DFT results

We ran scalar-relativistic CCSD(T) on the isolated neutral B–Pt diatomic system (lowest electronic state found, classical scattering by the repulsive part of the potential, by centre-of-mass energy) (remark: not checked against measurements) and found that its diffusion cross-section Q⁽¹⁾ at E = 100 eV is 2.52 Å², its diffusion cross-section Q⁽¹⁾ at E = 300 eV is 1.53 Å², its diffusion cross-section Q⁽¹⁾ at E = 1000 eV is 0.742 Å² and its diffusion cross-section Q⁽¹⁾ at E = 3000 eV is 0.339 Å².
We ran ωB97M-V//ωB97X-D3(BJ) on the gas-phase dissociation TiCpMe2⁺ → TiMe2 + Cp⁺ (remark: not checked against measurements; unsure, as CCSD(T) disagrees) and found that its D(0 K) is 5.64 eV.
We ran transition-state theory on optB88-vdW//r2SCAN+rVV10 (no better than guessing on published processes) on the initial uptake of AsH3 with no inhibitor on bare Si(100), with buckled dimers (p(2×2)) versus amorphous Si2N2O with 1.7 NH2, 3.4 OH and 3.4 NH per nm² (precursor at 10 Pa) (remark: r2SCAN+rVV10 missed its lab check on sticking probabilities; first steps on ideal surfaces, not a film's selectivity; one patch of a glass that a learned potential made; the slab has a lower form; this approach missed its lab check on selectivity) and found that its Δlog₁₀(uptake rate) at 400 °C (bare Si minus Si2N2O) is 14.8.
When substitutional indium on the silicon site in 4H-SiC (on the hexagonal site of Si, net spin 1 μB at charge 0 and 0 μB at charge -1) is calculated with HSE06 (remark: from an extrapolated curve; such barriers missed their lab check, and real ones can be far lower), the classical hole trapping barrier from configuration-coordinate potential energy curves, defect charge -1 before capture is 0.04 eV.
We ran HSE06 ΔSCF on r2SCAN+rVV10 geometries on a Mg atom (in C16H36MgN4; bonded to 2 N, and to 2 O of the surface) of reacted bis(N,N'-diisopropylacetamidinato)magnesium (turned into C16H36MgN4 (with H2 from the slab, on O)) on (101) face of alpha-cristobalite SiO2 carrying 4.9 hydroxyls per square nanometre as single silanols (coverage 0.61 per nm²) (remark: not checked against measurements; other products may be lower) and found that its core-level Mg 2p3/2 binding-energy shift (relative to Mg bonded to 4 N in gaseous Mg(iPr-amd)2) is 0.97 eV.
We ran PBE0-D3(BJ)//ωB97X-D3(BJ) on the gas-phase dissociative electron attachment e⁻ + MoOS2 → MoOS⁻ + S (remark: not checked against measurements) and found that its thermodynamic threshold energy at 0 K is 1.74 eV.
When iodine abstraction from adsorbed Al(Me-amd)I by the aluminum/cobalt-terminated (110) face of CoAl to leave Al(Me-amd) and I on the surface (Me-amd: N,N'-dimethylacetamidinate) is calculated with r2SCAN+rVV10//rev-vdW-DF2 (remark: this method puts whole depositions too far uphill; a bond is so stretched that an adsorbate may be little more than its pieces; the slab's lower magnetic state isn't used), the ΔE_rxn (species adsorbed separately) is -0.04 eV.
When gaseous cyclo[C(C(CH2)(CH3))CHCHC(CH3)CHCH] is calculated with PBE0-D3(BJ), the magnitude of the electric dipole moment, μ is 0.60 D, the E(HOMO) is -6.35 eV, the computed HOMO/LUMO gap, ΔE(H-L) is 5.51 eV, the zero-point vibration energy is 497.0 kJ/mol and the standard-state entropy at 298 K is 411 J/(mol K).
When tetragonal (P42/nmc) ZrO2 with Y on 12.5% of the cation sites and compensating vacancies on 3.12% of the O sites, with the dopants filling adjacent cation planes in turn, normal to the polar phase's a axis (stress-free, Zr28Y4O62 cell) is calculated with HSE06 (remark: not checked against measurements; the tetragonal cell is distorted, and is tetragonal only on average), the computed bandgap energy (counting any defect levels) is 5.57 eV.
When polar orthorhombic (Pca21) ZrO2 with Sc on 6.25% of the cation sites and compensating vacancies on 1.56% of the O sites ((111) film at -3% biaxial strain, one quasi-random Zr30Sc2O63 cell, uniform polarization reversal through the tetragonal structure) is calculated with r2SCAN+rVV10 (remark: not checked against measurements; the path passes a structure below both polar states), the transition-state energy for polarization switching, relative to the initial polar state is 15.4 meV per formula unit.
We ran ωB97M-V/SMD//B3LYP-D4 on the third transition state in the aqueous cleavage of the Si-N bond of SiF3-N(SiH3)2 (a cluster model of silicon nitride) by water (helped by NH4⁺) (3 further explicit waters, etchant at 1 mol/L, associative path; at this point: H transfer) and found that its Wiberg bond index (WBI) for the Si-N bond to the departing group is 0.60, its IAO charge on the central Si atom is 1.97 e and its net atomic charge of the leaving N from IAO population analysis is -1.22 e.
We ran HSE06 + one-dimensional multiphonon theory on a zirconium–vacancy defect pair (Zr(Hf)–V(O)) in monoclinic HfO2 (on the O site with 3 Hf neighbours at a mean 2.08 Å, net spin 0 μB at charge +2 and 1 μB at charge +1) (remark: other routes probably dominate; such values missed their lab check badly, and real capture can be far faster) and found that its direct multiphonon-emission cross section for conduction-band electron capture at 300 K, q = +2 is 3.5e-17 cm², its direct multiphonon-emission cross section for conduction-band electron capture at 150 K, q = +2 is 2e-17 cm², its direct multiphonon-emission cross section for conduction-band electron capture at 450 K, q = +2 is 6.6e-17 cm², its electron capture coefficient C_n at 300 K by direct multiphonon capture, initial charge state +2 is 3.2e-10 cm³/s and its activation energy of the electron capture cross-section near 300 K, charge state +2 is 0.04 eV.
We ran r²SCAN on a Zn atom (bonded to 5 O at 1.98 to 2.25 Å) in amorphous InGaZnO4 (defect-free, quenched sample 8) (remark: such values missed their lab check; a learned potential made the glass) and found that its C_Q (e²qQ/h) of ⁶⁷Zn is -16.8 MHz and its EFG tensor asymmetry is 0.49.
We ran PBEsol on r2SCAN geometries on slip by [100] on (010) in NbAs in I41md (between atomic planes 1.73 Å apart) (remark: not checked against measurements) and found that its unstable stacking fault energy γ_usf with in-plane relaxation also allowed is 2129 mJ/m².
When the gas-phase dissociation GeMeBr → GeMe + Br is calculated with r2SCAN-D4//ωB97X-D3(BJ) (remark: not checked against measurements), the bond dissociation energy (BDE) at 0 K is 3.64 eV.
When the reaction MoF2* → MoF* + F* on Mo(111) is calculated with rev-vdW-DF2 (remark: this method puts whole depositions too far uphill), the ΔE_rxn (species adsorbed separately) is 0.12 eV.